transition-state theory on HSE06-D3(BJ)//r2SCAN+rVV10 (no better than guessing on published processes) run on Si(100)-(2×1):H with one H per dimer atom versus amorphous SiO₂ with 4.1 OH nm⁻², initial uptake of tricarbonyl(trimethylenemethane)ruthenium after the inhibitor (dimethylamino)trimethylsilane (100 Pa; a full layer wherever it stays), precursor at 10 Pa (remark: r2SCAN+rVV10 missed its lab check on sticking probabilities; first steps on ideal surfaces, not a film's selectivity; one patch of a glass that a learned potential made; the limits are for a further step that takes 1 s or no time; the reference surface relaxed to a lower form; the slab has a lower form; this approach missed its lab check on selectivity; uptake on H-terminated Si is rough; uptake on SiO2 is rough) finished: lower limit of the log10 uptake rate ratio (H-terminated Si/SiO₂) at 150 °C = 19.3, lower limit of the log10 uptake rate ratio (H-terminated Si/SiO₂) at 250 °C = 16.1, upper-bound log10 relative uptake rate on H-passivated Si with respect to SiO₂ at 150 °C = 23.2, upper-bound log10 relative uptake rate on H-passivated Si with respect to SiO₂ at 250 °C = 20.0